First-principles data

When a Ga atom (with a share of the trapped electrons; neighbours O at 1.88, 1.91 and 1.93 Å; nearest metal Zn at 2.51 Å; 1.46 Å from the defect) at an O vacancy (charge 0; the missing O was bonded to 1 In, 1 Ga and 1 Zn; nearest metals Ga at 1.5 Å, Zn at 1.7 Å, In at 2.3 Å, Zn at 3.0 Å and Zn at 3.2 Å) in amorphous InGaZnO4 of low density (5.24 g/cm³) is calculated with LAK ΔSCF on r2SCAN geometries (remark: not checked against measurements; a learned potential made the glass; the structure isn't a minimum in HSE06), the Ga 2p core-level shift (CLS) from the mean Ga binding energy in the pristine film is -0.40 eV.